{"formula": "TcLaAsO", "sg": "P4/nmm, No. 129", "xc": "r²SCAN", "formation energy [eV atom⁻¹]": -1.99}
{"formula": "PbLi₂GeI₆", "sg": "P1̄, No. 2", "xc": "r²SCAN", "formation energy [eV atom⁻¹]": -0.82}